Simulation summary

Compound; Space group; System; Method; Remark; Result
rutile GeO2; P42/mnm; N on O's site next to a vacancy of O, charge 0, spin 1/2, about C2v symmetry, nucleus: Ge with 5 O at 1.83 to 1.87 Å, with the most spin; DD-PBE0 on HSE06 geometries; this charge is never the stable one; integrated spin magnetization in the atom's Voronoi volume 0.193 electrons
4H-silicon carbide; -; complex formed by a Mg-for-Si substitution and a Mg-for-Si substitution (MgSi–MgSi), 4H polytype, charge -1, spin 3/2, on the hexagonal site of Si and the quasi-cubic site of Si, about C1 symmetry, nucleus: C with 3 Si at 1.82 to 1.84 Å and 1 Mg at 2.09 Å, 3.24 Å from the atom with the most spin; r2SCAN on HSE06 geometries; -; integrated spin magnetization in the atom's Voronoi volume 0.128 electrons
C-type yttrium oxide; -; complex formed by an Y vacancy and an O vacancy (VY–VO), charge -2, spin 1/2, on the Y site with 6 O at a mean 2.28 Å, about C1 symmetry, nucleus: Y with 5 O at 2.11 to 2.34 Å, 3.7 Å from the atom with the most spin; PBEsol on HSE06 geometries; -; integrated spin magnetization in the atom's Voronoi volume 0.132 electrons
monoclinic hafnium oxide; No. 14; complex formed by a Ta-for-Hf substitution and a Sn-for-Hf substitution (TaHf–SnHf), charge 0, spin 1/2, about C1 symmetry, nucleus: Ta with 7 O at 1.92 to 2.21 Å, part of the defect, 3.45 Å from the atom with the most spin; r2SCAN on HSE06 geometries; this charge is never the stable one; integrated spin magnetization in the atom's Voronoi volume 0.110 electrons
corundum (alumina); -; complex formed by a F-for-O substitution and a F-for-O substitution (FO–FO), charge -1, spin 1/2, about C1 symmetry, nucleus: F with 2 Al at 1.89 to 1.93 Å and 1 F at 2.06 Å, part of the defect, 1.89 Å from the atom with the most spin; r2SCAN on HSE06 geometries; this charge is never the stable one; integrated spin magnetization in the atom's Voronoi volume 0.050 electrons
A-type lanthanum oxide; -; complex formed by a Si-for-La substitution and a Ge-for-La substitution (SiLa–GeLa), charge -1, spin 1/2, about C1 symmetry, nucleus: Si with 4 O at 1.62 to 1.68 Å and 1 La at 3.22 Å, part of the defect, 4.25 Å from the atom with the most spin; PBEsol on HSE06 geometries; this charge is never the stable one; integrated spin magnetization in the atom's Voronoi volume 0.002 electrons
β-Si3N4; P63/m; Tc on Si's site, charge -2, spin 1/2, about C1 symmetry, nucleus: Si with 4 N at 1.65 to 1.78 Å, 2.6 Å from the atom with the most spin; r2SCAN on HSE06 geometries; -; integrated spin magnetization in the atom's Voronoi volume -0.009 electrons
alpha-germanium; -; Cr interstitial defect (Crᵢ), at the measured lattice, charge +1, spin 5/2, about Td symmetry, nucleus: Ge with 4 Ge at 2.43 to 2.51 Å and 1 Cr at 2.58 Å, 2.58 Å from the atom with the most spin, mean of 4 alike; hybrid DFT (HSE06); -; "integrated spin magnetization in the atom's Voronoi volume 0.056 electrons; s-orbital spin population in the atom's PAW sphere -0.005 electrons; net p-electron spin within the atom's projector augmented-wave sphere 0.009 electrons; d-orbital spin population in the atom's PAW sphere 0.009 electrons"
wurtzite aluminum nitride; No. 186; complex formed by a N vacancy and a Ge-for-Al substitution (VN–GeAl), charge -1, spin 1/2, about Cs symmetry, nucleus: Al with 4 N at 1.86 to 1.90 Å, 5.27 Å from the atom with the most spin, mean of 2 alike; r2SCAN on HSE06 geometries; this charge is never the stable one; integrated spin magnetization in the atom's Voronoi volume 0.007 electrons
HfSiO4; I41/amd; Co on Hf's site, charge -2, spin 3/2, about Cs symmetry, nucleus: O with 1 Si at 1.61 Å, 1 Co at 2.15 Å and 1 Hf at 2.16 Å, 2.15 Å from the atom with the most spin, mean of 2 alike; r2SCAN on HSE06 geometries; -; integrated spin magnetization in the atom's Voronoi volume 0.031 electrons
zinc-blende GaP; F-43m; Hf on Ga's site, charge 0, spin 1/2, about D2 symmetry, nucleus: Hf with 4 P at 2.49 Å, part of the defect and with the most spin; PBEsol on HSE06 geometries; -; integrated spin magnetization in the atom's Voronoi volume 0.449 electrons
HfZrO₄ (HZO); No. 7; complex formed by a La-for-Zr substitution and a Ga-for-Hf substitution (LaZr–GaHf), polar orthorhombic phase, Hf and Zr in alternate (001) planes, charge -1, spin 1/2, about C1 symmetry, nucleus: La with 8 O at 2.32 to 2.78 Å, part of the defect, 4.43 Å from the atom with the most spin; r2SCAN on HSE06 geometries; this charge is never the stable one; integrated spin magnetization in the atom's Voronoi volume 0.017 electrons